Calculated properties

According to r2SCAN, Cu3AgAl2 in C2/c has a R at λ = 450 nm of 62 %, a R at λ = 550 nm of 64 %, a R at λ = 633 nm of 64 % and a R at λ = 650 nm of 64 %.
At the r2SCAN level, Zr<sub>2</sub>Pd<sub>2</sub>CuAgIn<sub>2</sub> in P-4m2, No. 115 shows a C<sub>11</sub> of 211 GPa, a C<sub>12</sub> of 71.1 GPa, a C<sub>13</sub> of 128 GPa, a C<sub>33</sub> of 154 GPa, a C<sub>44</sub> of 71.6 GPa and a C<sub>66</sub> of 16.0 GPa.
At the r2SCAN level, Ag4Au4Sn in I4/mmm shows a R at λ = 450 nm of 61 %, a R at λ = 550 nm of 74 %, a R at λ = 633 nm of 81 % and a R at λ = 650 nm of 82 %.
According to r²SCAN+rVV10, CaPO3F·2H2O in P-1 has a C<sub>24</sub> of 1.5 GPa, a C<sub>25</sub> of 3.9 GPa, a C<sub>26</sub> of 13.1 GPa, a C<sub>34</sub> of -3.9 GPa, a C<sub>35</sub> of 1.6 GPa and a C<sub>36</sub> of -2.1 GPa.